r2SCAN+rVV10//rev-vdW-DF2 gives atomic I adsorbed on Ru(0001) precovered with 0.6 cymene per nm² (1.59 nm² cell, cymene: p-cymene) (remark: the same calculation in rev-vdW-DF2 missed its lab check on clean surfaces; the clean surface's cell may differ in width) a weakening of adsorption relative to the clean surface (positive if weaker) of 0.13 eV.
optB88-vdW//rev-vdW-DF2 gives HCOOH adsorbed on a (111) iridium surface already carrying 3.1 acetylacetonate groups per square nanometer (1.61 nm² cell, acac: acetylacetonate) (remark: the same calculation in rev-vdW-DF2 missed its lab check on clean surfaces; the layer rearranges into a lower form than its reference; the layer has a lower arrangement that the search missed; the search may have missed a lower arrangement of the layer; the clean surface's cell may differ in width; it binds differently on the clean surface) a weakening of adsorption relative to the clean surface (positive if weaker) of 0.01 eV.
rev-vdW-DF2 gives CO adsorbed on a (110) molybdenum surface already carrying 2.3 acetylacetonate groups per square nanometer (1.75 nm² cell, acac: acetylacetonate) (remark: this method missed its lab check on clean surfaces; the layer has a lower arrangement that the search missed; the clean surface's cell may differ in width) a weakening of adsorption relative to the clean surface (positive if weaker) of -0.04 eV.
rev-vdW-DF2 predicts that MoBr$_4$ on Si-terminated tetragonal MoSi$_2$(112) with 4.0 N(CH$_3$)$_2$ nm⁻² preadsorbed (1.24 nm² cell) (remark: this method missed its lab check on clean surfaces; an adsorbed state may be short-lived; it may split as it lands; it binds differently on the clean surface) has a weakening of adsorption relative to the clean surface (positive if weaker) of 2.46 eV.
rev-vdW-DF2 gives chd adsorbed on Rh(111) precovered with 2.5 Me-amd per nm² (1.57 nm² cell, Me-amd: N,N'-dimethylacetamidinate, chd: 1,3-cyclohexadiene) (remark: this method missed its lab check on clean surfaces; the clean surface's cell may differ in width) a weakening of adsorption relative to the clean surface (positive if weaker) of 0.68 eV.
RPBE//rev-vdW-DF2 gives SiHCl$_3$ adsorbed on Si-terminated CoSi$_2$(111) carrying 3.4 preadsorbed C2H5C5H4 per nm² (1.49 nm² cell) (remark: the same calculation in rev-vdW-DF2 missed its lab check on clean surfaces; the layer has a lower arrangement that the search missed; the clean surface's cell may differ in width) a weakening of adsorption relative to the clean surface (positive if weaker) of 0.05 eV.